First-principles data

crystal  case  theory  remark  result
amorphous oxide with a metal composition of In:Ga:Zn = 3:1:2  In atom (bonded to 6 O; 3.71 Å from the defect) at interstitial H (charge -1; as a hydroxyl; nearest metals Ga at 2.3 Å, In at 2.7 Å, In at 2.7 Å, Zn at 3.1 Å and In at 3.2 Å)  HSE06 on r2SCAN geometries  such values missed their lab check, which had only other elements; a learned potential made the glass; metals trap two of the electrons, and in HSE06 such forms are almost never as stable as charge +1; includes a lasting rearrangement of the glass  ¹¹⁵In C_Q -81 MHz
amorphous InGaZnO4 of low density (4.75 g/cm³)  In atom (bonded to 5 O; 3.80 Å from the defect) at an O vacancy holding one H (charge -1; as H on metal; the missing O was bonded to 1 In, 1 Ga and 1 Zn; nearest metals Zn at 1.6 Å, Ga at 2.0 Å, In at 2.5 Å, Ga at 3.2 Å and Zn at 3.7 Å)  r2SCAN meta-GGA  such values missed their lab check, which had only other elements; a learned potential made the glass; metals trap two of the electrons, and in HSE06 such forms are almost never as stable as charge +1  ¹¹⁵In C_Q 252 MHz; η (EFG) 0.43